DFT results

r2SCAN predicts that a regular O atom near the interface of amorphous Al2O3 on β-Ga2O3(-201) (5.4 Å into the amorphous Al2O3 from interface 2, total charge +1, reaction: O-H → H on another O, sought towards the channel's middle) (remark: one path at one site in one model; the reactants have a lower arrangement; the products have a lower arrangement; only H's modes are counted; not checked against measurements) has a zero-point energy contribution to the forward reaction barrier for hydrogen (¹H) of -0.132 eV, a ZPE correction to the forward barrier (D) of -0.093 eV, a change in reverse barrier height due to zero-point energy, H case of -0.140 eV, a zero-point vibrational energy correction to the reverse activation barrier, deuterium isotope of -0.099 eV, a ΔE_ZPE (reaction, H) of 0.008 eV and a ZPE correction to the reaction energy (D) of 0.006 eV.
r2SCAN gives an O_3≡Si• defect near the SiO2/Si(001) interface (model 3) (3.6 Å into the amorphous SiO2 from interface 2, total charge 0, reaction: Si• + NH3 → Si-NH2 + H) (remark: one path at one site in one model; the bonds that change differ from those named; the products have a lower arrangement; only H's modes are counted; not checked against measurements) a zero-point energy contribution to the forward reaction barrier for hydrogen (¹H) of -0.294 eV, a ZPE correction to the forward barrier (D) of -0.208 eV, a change in reverse barrier height due to zero-point energy, H case of 0.010 eV, a zero-point vibrational energy correction to the reverse activation barrier, deuterium isotope of 0.007 eV, a ΔE_ZPE (reaction, H) of -0.304 eV and a ZPE correction to the reaction energy (D) of -0.215 eV.
r2SCAN predicts that a threefold-coordinated Si atom with one dangling bond and three C neighbours, near the interface between SiO2 and the polar (0001) and (000-1) faces of 4H-SiC (model no. 3) (0.6 Å into the 4H-SiC from interface 1, the Si face, (0001), of 4H-SiC against SiO2, total charge 0, reaction: Si• + H2 → Si-H + H) (remark: one path at one site in one model; the released atom ends up bonded, not free; the reactants have a lower arrangement; only H's modes are counted; the same calculation in HSE06 missed its lab check) has a zero-point energy contribution to the forward reaction barrier for hydrogen (¹H) of -0.085 eV, a ZPE correction to the forward barrier (D) of -0.060 eV, a change in reverse barrier height due to zero-point energy, H case of -0.168 eV, a zero-point vibrational energy correction to the reverse activation barrier, deuterium isotope of -0.119 eV, a ΔE_ZPE (reaction, H) of 0.083 eV and a ZPE correction to the reaction energy (D) of 0.058 eV.
r2SCAN predicts that oxygen vacancy (V_O) close to the interface between amorphous SiO2 and amorphous InGaZnO4 (model 2) (2.1 Å into the amorphous InGaZnO4 from interface 2, total charge 0, reaction: the O vacancy + H2 → 2 H on its cations) (remark: one path at one site in one model; the H2 is bound to the site; only H's modes are counted, with one too many at the saddle; not checked against measurements) has a zero-point energy contribution to the forward reaction barrier for hydrogen (¹H) of -0.077 eV, a ZPE correction to the forward barrier (D) of -0.055 eV, a change in reverse barrier height due to zero-point energy, H case of -0.062 eV, a zero-point vibrational energy correction to the reverse activation barrier, deuterium isotope of -0.044 eV, a ΔE_ZPE (reaction, H) of -0.015 eV and a ZPE correction to the reaction energy (D) of -0.011 eV.
r2SCAN gives near-interfacial V_O in an amorphous HfO2/In2O3 bilayer, both layers amorphous (2.4 Å into the amorphous In2O3 from interface 1, total charge +1, reaction: H in the O vacancy → the vacancy + H on a nearby anion) (remark: one path at one site in one model; only H's modes are counted; not checked against measurements) a zero-point energy contribution to the forward reaction barrier for hydrogen (¹H) of -0.065 eV, a ZPE correction to the forward barrier (D) of -0.046 eV, a change in reverse barrier height due to zero-point energy, H case of -0.204 eV, a zero-point vibrational energy correction to the reverse activation barrier, deuterium isotope of -0.144 eV, a ΔE_ZPE (reaction, H) of 0.139 eV and a ZPE correction to the reaction energy (D) of 0.098 eV.
r2SCAN gives near-interfacial V_O in an amorphous HfO2/InGaZn4O7 bilayer, both layers amorphous (0.2 Å into the amorphous HfO2 from interface 1, total charge +2, reaction: H in the O vacancy + H on a nearby anion → the vacancy + H2) (remark: one path at one site in one model; only H's modes are counted; not checked against measurements) a zero-point energy contribution to the forward reaction barrier for hydrogen (¹H) of -0.120 eV, a ZPE correction to the forward barrier (D) of -0.085 eV, a change in reverse barrier height due to zero-point energy, H case of -0.038 eV, a zero-point vibrational energy correction to the reverse activation barrier, deuterium isotope of -0.027 eV, a ΔE_ZPE (reaction, H) of -0.081 eV and a ZPE correction to the reaction energy (D) of -0.057 eV.
r2SCAN predicts that a regular Hf-O bond near the interface of monoclinic HfO2(001) on amorphous SiO2 (0.3 Å into the monoclinic HfO2 from interface 1, total charge 0, reaction: Hf-O + H2 → Hf-H + H-O) (remark: one path at one site in one model; only H's modes are counted; not checked against measurements) has a zero-point energy contribution to the forward reaction barrier for hydrogen (¹H) of 0.051 eV, a ZPE correction to the forward barrier (D) of 0.036 eV, a change in reverse barrier height due to zero-point energy, H case of -0.138 eV, a zero-point vibrational energy correction to the reverse activation barrier, deuterium isotope of -0.098 eV, a ΔE_ZPE (reaction, H) of 0.189 eV and a ZPE correction to the reaction energy (D) of 0.134 eV.
r2SCAN gives an As dangling bond (backed by one Al, one Ga and one In) near the interface of Al2O3 on As-terminated In0.5Ga0.5As(001) (1.1 Å into the In0.5Ga0.5As from interface 1, the upper As-terminated (001) face of In0.5Ga0.5As against Al2O3, total charge 0, reaction: among the atoms of As• + HF, a step that breaks F-H and forms As-H) (remark: one path at one site in one model; a more direct path may be much lower; only H's modes are counted, with one too many at the saddle; not checked against measurements) a zero-point energy contribution to the forward reaction barrier for hydrogen (¹H) of -0.116 eV, a ZPE correction to the forward barrier (D) of -0.082 eV, a change in reverse barrier height due to zero-point energy, H case of -0.073 eV, a zero-point vibrational energy correction to the reverse activation barrier, deuterium isotope of -0.052 eV, a ΔE_ZPE (reaction, H) of -0.043 eV and a ZPE correction to the reaction energy (D) of -0.030 eV.
r2SCAN gives an O vacancy near the interface of La-doped HfO2/SiO2 on Si(001) (0.2 Å into the amorphous HfO2 from interface 2, the first interface of SiO2 with HfO2, total charge 0, reaction: the O vacancy + H2 → 2 H on its cations) (remark: one path at one site in one model; the bonds that change differ from those named; only H's modes are counted; not checked against measurements) a zero-point energy contribution to the forward reaction barrier for hydrogen (¹H) of -0.113 eV, a ZPE correction to the forward barrier (D) of -0.080 eV, a change in reverse barrier height due to zero-point energy, H case of -0.134 eV, a zero-point vibrational energy correction to the reverse activation barrier, deuterium isotope of -0.095 eV, a ΔE_ZPE (reaction, H) of 0.021 eV and a ZPE correction to the reaction energy (D) of 0.015 eV.
r2SCAN gives a dangling bond on a Si atom with two Si-Ge bonds and one Si-Si bond near the interface of a HfO2/SiO2 gate stack on Si0.75Ge0.25(001) pseudomorphically strained to Si (0.6 Å into the Si0.75Ge0.25 from interface 4, the lower (001) face of Si0.75Ge0.25 against SiO2, total charge 0, reaction: Si-H → H in one of that atom's back bonds) (remark: one path at one site in one model; only H's modes are counted; the same calculation in HSE06 missed its lab check) a zero-point energy contribution to the forward reaction barrier for hydrogen (¹H) of -0.055 eV, a ZPE correction to the forward barrier (D) of -0.039 eV, a change in reverse barrier height due to zero-point energy, H case of -0.023 eV, a zero-point vibrational energy correction to the reverse activation barrier, deuterium isotope of -0.017 eV, a ΔE_ZPE (reaction, H) of -0.032 eV and a ZPE correction to the reaction energy (D) of -0.023 eV.
r2SCAN predicts that an O vacancy near the interface of Hf0.5Zr0.5O2/SiO2 on the Si(001) substrate (1.7 Å into the amorphous Hf0.5Zr0.5O2 from interface 2, the first interface of SiO2 with Hf0.5Zr0.5O2, total charge +1, reaction: H in the O vacancy → the vacancy + H on a nearby anion) (remark: one path at one site in one model; only H's modes are counted; not checked against measurements) has a zero-point energy contribution to the forward reaction barrier for hydrogen (¹H) of -0.073 eV, a ZPE correction to the forward barrier (D) of -0.052 eV, a change in reverse barrier height due to zero-point energy, H case of -0.138 eV, a zero-point vibrational energy correction to the reverse activation barrier, deuterium isotope of -0.098 eV, a ΔE_ZPE (reaction, H) of 0.065 eV and a ZPE correction to the reaction energy (D) of 0.046 eV.
r2SCAN gives a normally bonded Si-Si pair near the interface between SiO2 and the (001) face of Si0.75Ge0.25 constrained to the Si in-plane lattice parameter (1.6 Å into the Si0.75Ge0.25 from interface 1, total charge 0, reaction: Si-Si + HF → Si-F + H-Si) (remark: one path at one site in one model; the products have a lower arrangement; only H's modes are counted; not checked against measurements) a zero-point energy contribution to the forward reaction barrier for hydrogen (¹H) of -0.136 eV, a ZPE correction to the forward barrier (D) of -0.096 eV, a change in reverse barrier height due to zero-point energy, H case of -0.091 eV, a zero-point vibrational energy correction to the reverse activation barrier, deuterium isotope of -0.065 eV, a ΔE_ZPE (reaction, H) of -0.045 eV and a ZPE correction to the reaction energy (D) of -0.032 eV.
r2SCAN predicts that a regular Si-Si bond near the interface of SiO2 on Si0.5Ge0.5(001) strained to Si (1.6 Å into the Si0.5Ge0.5 from interface 1, total charge 0, reaction: Si-Si + H2 → Si-H + H-Si) (remark: one path at one site in one model; the reactants have a lower arrangement; only H's modes are counted; not checked against measurements) has a zero-point energy contribution to the forward reaction barrier for hydrogen (¹H) of -0.067 eV, a ZPE correction to the forward barrier (D) of -0.048 eV, a change in reverse barrier height due to zero-point energy, H case of -0.118 eV, a zero-point vibrational energy correction to the reverse activation barrier, deuterium isotope of -0.083 eV, a ΔE_ZPE (reaction, H) of 0.050 eV and a ZPE correction to the reaction energy (D) of 0.036 eV.
r2SCAN predicts that an O vacancy in the near-interface region of amorphous Al2O3 on (001)-oriented bixbyite In2O3 (1.9 Å into the amorphous Al2O3 from interface 1, total charge 0, reaction: the O vacancy + H2 → 2 H on its cations) (remark: one path at one site in one model; only H's modes are counted; not checked against measurements) has a zero-point energy contribution to the forward reaction barrier for hydrogen (¹H) of -0.133 eV, a ZPE correction to the forward barrier (D) of -0.094 eV, a change in reverse barrier height due to zero-point energy, H case of -0.159 eV, a zero-point vibrational energy correction to the reverse activation barrier, deuterium isotope of -0.113 eV, a ΔE_ZPE (reaction, H) of 0.026 eV and a ZPE correction to the reaction energy (D) of 0.018 eV.
r2SCAN predicts that near-interfacial V_O in an amorphous Al2O3/InGa3Zn2O8 bilayer, both layers amorphous (2.6 Å into the amorphous InGa3Zn2O8 from interface 1, total charge 0, reaction: the O vacancy + H2 → 2 H on its cations) (remark: one path at one site in one model; only H's modes are counted; not checked against measurements) has a zero-point energy contribution to the forward reaction barrier for hydrogen (¹H) of -0.104 eV, a ZPE correction to the forward barrier (D) of -0.073 eV, a change in reverse barrier height due to zero-point energy, H case of -0.098 eV, a zero-point vibrational energy correction to the reverse activation barrier, deuterium isotope of -0.069 eV, a ΔE_ZPE (reaction, H) of -0.006 eV and a ZPE correction to the reaction energy (D) of -0.004 eV.
r2SCAN gives an N vacancy close to the Si3N4/GaN interface for the two polar orientations of GaN (1.2 Å into the amorphous Si3N4 from interface 1, the Ga face, (0001), of GaN against Si3N4, total charge +2, reaction: H in the N vacancy → the vacancy + H on a nearby anion) (remark: one path at one site in one model; a higher saddle may be missing; more than one step, with one saddle converged; the products have a lower arrangement; only H's modes are counted, with one too many at the saddle; not checked against measurements) a zero-point energy contribution to the forward reaction barrier for hydrogen (¹H) of 0.069 eV, a ZPE correction to the forward barrier (D) of 0.049 eV, a change in reverse barrier height due to zero-point energy, H case of -0.027 eV, a zero-point vibrational energy correction to the reverse activation barrier, deuterium isotope of -0.019 eV, a ΔE_ZPE (reaction, H) of 0.096 eV and a ZPE correction to the reaction energy (D) of 0.068 eV.